First-principles data

In2Se (P63/mmc) by r2SCAN → bulk modulus 30 GPa